Computed values

Compound	Symmetry	Functional	Result
NiPdGa intermetallic	Cm	r²SCAN	plasma frequency 4.97 eV; √⟨v_F²⟩ 5.81 ×10⁵ m/s; product of electrical resistivity ρ and carrier mean free path λ 12.0 ×10⁻¹⁶ Ω m²; ωp,min 3.34 eV; maximum plasma energy ħω_p 6.35 eV; ρλ product along the best axis 7.59 ×10⁻¹⁶ Ω m²
CuH3IO6·H2O	P2_12_12_1	HSE06	theoretical min. direct gap 3.87 eV; bandgap calculated with spin–orbit coupling (SOC) 3.83 eV
Sc2FeGeSi	C2/m	r²SCAN	elastic stiffness constant C44 69.1 GPa; elastic stiffness constant C55 69.5 GPa; elastic stiffness constant C66 86.0 GPa; elastic stiffness constant C15 -3.9 GPa; elastic stiffness constant C25 1.4 GPa; elastic stiffness constant C35 9.0 GPa
Sr2Ni4GeSb3	P-4m2	r²SCAN	magnitude of e²qQ/h at the Ge site 52.6 MHz; highest NQR transition frequency for Ge 8.77 MHz
CsPbAsCl6	P312	r2SCAN+rVV10	E_form -1.34 eV per atom
Ta4ZnC2P	P-6m2	r²SCAN	modulus of elasticity in shear 136 GPa; E-modulus 334 GPa; negative ratio of transverse to axial strain 0.23; theoretical density 12.6 g/cm³; bulk modulus B 207 GPa; universal anisotropy index (5G_V/GR + KV/KR − 6) 0.13
SrPbBr2F2	P4mm	r²SCAN	Sr–F nearest-neighbor distance 2.50 angstrom; Pb–F nearest-neighbor distance 2.56 angstrom; Pb–Br nearest-neighbor distance 3.20 angstrom; Sr–Br nearest-neighbor distance 3.23 angstrom
BaGe(BO3)2	R-3	HSE06	theoretical min. direct gap 6.39 eV; bandgap calculated with spin–orbit coupling (SOC) 6.14 eV